We ran HISS on substitutional C on the Al site paired with an O-site vacancy in sapphire (aluminum oxide) (net spin moment: 0 μB for charge +3, 1 μB for charge +2, metastable defect configuration for charge +3) (remark: one charge is never the lowest (negative U); such values missed their lab check) and found that its reorganization energy in charge state +3, from the optimized geometry of charge state +2 is 2.55 eV, its SHR in charge state +3, from the geometry of charge state +2 is 33, its effective phonon energy at charge +3, +3/+2 configuration coordinate is 74 meV, its reorganization energy in charge state +2, from the optimized geometry of charge state +3 is 2.51 eV, its SHR in charge state +2, from the geometry of charge state +3 is 30 and its effective phonon energy at charge +2, +3/+2 configuration coordinate is 80 meV.
When substitutional Mg on the Si site paired with antisite Si on the N sublattice in beta-silicon nitride (N site with 3 Si ligands, mean bond length 1.73 Å, net spin moment 1 μB when the charge is +2 and 0 μB when it is +1, metastable geometry at charge +2) is calculated with DD-r2SCAN (remark: such values missed their lab check), the reorganization energy in charge state +2, from the optimized geometry of charge state +1 is 1.17 eV, the SHR in charge state +2, from the geometry of charge state +1 is 19, the effective phonon energy at charge +2, +2/+1 configuration coordinate is 56 meV, the reorganization energy in charge state +1, from the optimized geometry of charge state +2 is 1.28 eV, the SHR in charge state +1, from the geometry of charge state +2 is 22 and the effective phonon energy at charge +1, +2/+1 configuration coordinate is 52 meV.
When an O-site vacancy in rutile stannic oxide (P4_2/mnm) (total spin moment of 1 μB in the +1 charge state and 0 μB in the 0 charge state) is calculated with HSE06 (remark: from an extrapolated curve; such values missed their lab check), the reorganization energy in charge state 0, from the optimized geometry of charge state +1 is 0.71 eV and the SHR in charge state 0, from the geometry of charge state +1 is 25.
When substitutional C on the Si site paired with substitutional Ge on the Si site in α-quartz silicon dioxide (P3_221) (total spin moment of 0 μB in the 0 charge state and 1 μB in the -1 charge state) is calculated with r²SCAN (remark: one charge is never the lowest (negative U); such values missed their lab check), the reorganization energy in charge state 0, from the optimized geometry of charge state -1 is 2.53 eV.
We ran HSE06 on N at an interstitial site in cubic indium(III) oxide (total spin moment of 2 μB in the +1 charge state and 1 μB in the 0 charge state) (remark: such values missed their lab check) and found that its reorganization energy in charge state +1, from the optimized geometry of charge state 0 is 1.14 eV, its SHR in charge state +1, from the geometry of charge state 0 is 31, its effective phonon energy at charge +1, +1/0 configuration coordinate is 33 meV and its effective phonon energy at charge 0, +1/0 configuration coordinate is 38 meV.
When Te on a lattice site paired with O at an interstitial site in Si (silicon) (total spin moment of 0 μB in the +2 charge state and 1 μB in the +1 charge state) is calculated with HISS (remark: such values missed their lab check), the reorganization energy in charge state +2, from the optimized geometry of charge state +1 is 0.04 eV, the SHR in charge state +2, from the geometry of charge state +1 is 1.4, the effective phonon energy at charge +2, +2/+1 configuration coordinate is 28 meV, the reorganization energy in charge state +1, from the optimized geometry of charge state +2 is 0.03 eV, the SHR in charge state +1, from the geometry of charge state +2 is 1.3 and the effective phonon energy at charge +1, +2/+1 configuration coordinate is 25 meV.
We ran HSE06 on substitutional W on the Ti site in rutile titania (total spin moment of 1 μB in the +1 charge state and 2 μB in the 0 charge state) (remark: depends on the cell's size; from an extrapolated curve; such values missed their lab check) and found that its reorganization energy in charge state 0, from the optimized geometry of charge state +1 is 0.88 eV and its SHR in charge state 0, from the geometry of charge state +1 is 19.
We ran DD-r2SCAN on substitutional As on the N site paired with a N self-interstitial in GaN (gallium(III) nitride) (total spin moment of 0 μB in the +3 charge state and 1 μB in the +2 charge state) (remark: it has rearranged away from the named sites; one charge is never the lowest (negative U); from an extrapolated curve; such values missed their lab check) and found that its reorganization energy in charge state +2, from the optimized geometry of charge state +3 is 1.96 eV.
We ran DD-r2SCAN on substitutional Co on the Si site in orthorhombic Si2N2O (disilicon dinitride oxide) (Cmc2_1) (total spin moment of 4 μB in the -1 charge state and 3 μB in the -2 charge state) (remark: such values missed their lab check) and found that its reorganization energy in charge state -1, from the optimized geometry of charge state -2 is 0.84 eV, its SHR in charge state -1, from the geometry of charge state -2 is 13, its effective phonon energy at charge -1, -1/-2 configuration coordinate is 55 meV, its reorganization energy in charge state -2, from the optimized geometry of charge state -1 is 0.82 eV, its SHR in charge state -2, from the geometry of charge state -1 is 13 and its effective phonon energy at charge -2, -1/-2 configuration coordinate is 52 meV.
We ran DD-r2SCAN on C on O's site next to interstitial H in HfZrO4 (Pc) (on the O site with 2 Hf + 1 Zr neighbours at a mean 2.11 Å, net spin 1 μB at charge +2 and 0 μB at charge +1, in a metastable form at charge +1) (remark: it has rearranged away from the named sites; one charge is never the lowest (negative U); such values missed their lab check) and found that its reorganization energy in charge state +2, from the optimized geometry of charge state +1 is 1.13 eV, its SHR in charge state +2, from the geometry of charge state +1 is 24, its effective phonon energy at charge +2, +2/+1 configuration coordinate is 42 meV, its reorganization energy in charge state +1, from the optimized geometry of charge state +2 is 1.12 eV, its SHR in charge state +1, from the geometry of charge state +2 is 25 and its effective phonon energy at charge +1, +2/+1 configuration coordinate is 38 meV.
When substitutional Pd on the Ga site in beta-gallium(III) oxide (Ga site in a shell of 6 O, mean radius 2.00 Å, charge states +1 and 0 with net moments of 0 μB and 1 μB respectively) is calculated with HISS (remark: such values missed their lab check), the reorganization energy in charge state +1, from the optimized geometry of charge state 0 is 1.34 eV, the SHR in charge state +1, from the geometry of charge state 0 is 24, the effective phonon energy at charge +1, +1/0 configuration coordinate is 52 meV, the reorganization energy in charge state 0, from the optimized geometry of charge state +1 is 1.37 eV, the SHR in charge state 0, from the geometry of charge state +1 is 28 and the effective phonon energy at charge 0, +1/0 configuration coordinate is 44 meV.
When Fe on Al's site in CuAu-ordered GaAlAs2 (P-4m2) (an ordered alloy) is calculated with HSE06 (remark: unreliable, as a larger cell changes the relaxation energy greatly; this method missed its lab check on levels), the E_rel (e⁻ capture at q = 0) is 0.11 eV.
We ran r²SCAN on substitutional Mg on the Si site paired with substitutional Mg on the Si site in 4H-silicon carbide (P6_3mc) (hk configuration on the Si sublattice, M = 5 μB (q = +1) and 4 μB (q = 0), metastable geometry in the 0 charge state) (remark: the spin is unsure; one charge would lose its carrier to a band; such values missed their lab check) and found that its reorganization energy in charge state +1, from the optimized geometry of charge state 0 is 0.15 eV, its SHR in charge state +1, from the geometry of charge state 0 is 1.9, its effective phonon energy at charge +1, +1/0 configuration coordinate is 55 meV, its reorganization energy in charge state 0, from the optimized geometry of charge state +1 is 0.15 eV, its SHR in charge state 0, from the geometry of charge state +1 is 1.8 and its effective phonon energy at charge 0, +1/0 configuration coordinate is 55 meV.
We ran HISS on Pd on Mg's site in MgO (Fm-3m) (net spin 1 μB at charge +1 and 2 μB at charge 0) (remark: such values missed their lab check) and found that its reorganization energy in charge state +1, from the optimized geometry of charge state 0 is 1.54 eV, its SHR in charge state +1, from the geometry of charge state 0 is 21, its effective phonon energy at charge +1, +1/0 configuration coordinate is 69 meV, its reorganization energy in charge state 0, from the optimized geometry of charge state +1 is 1.72 eV, its SHR in charge state 0, from the geometry of charge state +1 is 23 and its effective phonon energy at charge 0, +1/0 configuration coordinate is 69 meV.
We ran r²SCAN on Zr on a lattice site in cubic diamond (carbon) (total spin moment of 0 μB in the 0 charge state and 1 μB in the -1 charge state) (remark: from an extrapolated curve; such values missed their lab check) and found that its reorganization energy in charge state -1, from the optimized geometry of charge state 0 is 0.52 eV and its SHR in charge state -1, from the geometry of charge state 0 is 23.
We ran HISS on substitutional Be on the Ga site paired with an As-site vacancy in GaAs (gallium(III) arsenide) (total spin moment of 1 μB in the -1 charge state and 0 μB in the -2 charge state) (remark: one charge is never the lowest (negative U); the pair isn't bound at some charges; such values missed their lab check) and found that its reorganization energy in charge state -1, from the optimized geometry of charge state -2 is 0.58 eV and its reorganization energy in charge state -2, from the optimized geometry of charge state -1 is 0.59 eV.
We ran HISS on substitutional N on the O site in zircon-type hafnium orthosilicate (total spin moment of 1 μB in the 0 charge state and 0 μB in the -1 charge state) (remark: such values missed their lab check) and found that its reorganization energy in charge state 0, from the optimized geometry of charge state -1 is 1.36 eV, its SHR in charge state 0, from the geometry of charge state -1 is 34, its effective phonon energy at charge 0, 0/-1 configuration coordinate is 34 meV, its reorganization energy in charge state -1, from the optimized geometry of charge state 0 is 1.35 eV, its SHR in charge state -1, from the geometry of charge state 0 is 32 and its effective phonon energy at charge -1, 0/-1 configuration coordinate is 36 meV.
We ran HSE06 on substitutional Si on the Hf site paired with substitutional Si on the Hf site in m-hafnia (net spin moment: 0 μB for charge -2, 1 μB for charge -3, metastable defect configuration for charge -2) (remark: a lower electronic state was found; one charge is never the lowest (negative U); the pair isn't bound at some charges; from an extrapolated curve; such values missed their lab check) and found that its reorganization energy in charge state -3, from the optimized geometry of charge state -2 is 1.90 eV.
When Ir on Ti's site in tetragonal SrTiO3 (I4/mcm) (net spin 2 μB at charge +1 and 1 μB at charge 0) is calculated with DD-r2SCAN (remark: depends on the cell's size; may include a distortion of the host itself; such values missed their lab check), the reorganization energy in charge state +1, from the optimized geometry of charge state 0 is 0.87 eV, the SHR in charge state +1, from the geometry of charge state 0 is 16, the effective phonon energy at charge +1, +1/0 configuration coordinate is 45 meV, the reorganization energy in charge state 0, from the optimized geometry of charge state +1 is 0.89 eV, the SHR in charge state 0, from the geometry of charge state +1 is 16 and the effective phonon energy at charge 0, +1/0 configuration coordinate is 46 meV.